DFT results

compound & symmetry & system & theory & remark & gallium-69 contact hyperfine constant [MHz] & ⁶⁹Ga anisotropic hyperfine parameter b (A∥ = a + 2b) [MHz] \\
\hline
monoclinic gallia & - & Li on the Ga site next to Si on the Ga site, charge +1, spin 1, on the Ga site with 4 O at a mean 1.84 Å and the Ga site with 4 O at a mean 1.84 Å, about C1 symmetry, nucleus: Ga with 4 O at 1.82 to 1.90 Å, 3.52 Å from the atom with the most spin & PBEsol on HSE06 geometries & the isotropic part lacks core polarization & -36.3 & 0.72 \\
wurtzite gallium mononitride & No. 186 & Zn on the Ga site next to a vacant N site, charge +1, spin 1/2, about Cs symmetry, nucleus: Ga with 4 N at 1.93 to 1.99 Å, 6.24 Å from the atom with the most spin & PBEsol on HSE06 geometries & this charge is never the stable one; rough, as it's sensitive to the k-mesh; the isotropic part lacks core polarization & 32.7 & 1.21 \\